Calculated properties

crystal	system	theory	remark	vertical displacement of SiHCl₂ at 22.79 fs [Å]	vertical displacement of SiHCl₂ at 49.19 fs [Å]	vertical displacement of SiHCl₂ at 82.19 fs [Å]	vertical displacement of SiHCl₂ at 132.79 fs [Å]	vertical displacement of SiHCl₂ at 220.79 fs [Å]	vertical displacement of SiHCl₂ at 352.79 fs [Å]
(100) face of Si₀.₅Ge₀.₅, 2×1 reconstructed and covered with one hydrogen per dimer atom, after gaining 4.9 HCl units per square nanometer	recoil ejection of SiHCl2 from the surface, individual trajectory after a 2.918 eV surface-normal kick toward the vacuum on SiHCl₂ as a whole, linked to the slab by 1 Si–Ge bond, its Si located 2.42 Å below the uppermost atom, 1.22 nm² cell at 0 K	r²SCAN molecular dynamics	may be off, as the trajectory didn't conserve energy well	0.520	1.04	1.52	2.00	2.50	3.00